Simulation summary

Formula & System & Functional & Magnetic moment within the SiCl's atomic spheres (at 17.11 fs) [μB] & Magnetic moment within the SiCl's atomic spheres (at 34.51 fs) [μB] & Magnetic moment within the SiCl's atomic spheres (at 60.19 fs) [μB] & Magnetic moment within the SiCl's atomic spheres (at 85.96 fs) [μB] & Magnetic moment within the SiCl's atomic spheres (at 114.43 fs) [μB] & Magnetic moment within the SiCl's atomic spheres (at 142.21 fs) [μB] \\
\hline
Cl-terminated Si(111) (one Cl per surface Si atom) & recoil ejection of SiCl from the surface, kick 50° from the outward normal at a random open azimuth to the group SiCl as a whole, which has 3 Si-Si bonds to the surface and whose Si lies 2.06 Å below the highest atom, 1.15 nm² cell at 0 K, one trajectory after a recoil of 8.811 eV & r²SCAN molecular dynamics & 0.00 & 0.00 & 0.00 & 0.00 & 0.00 & 0.00 \\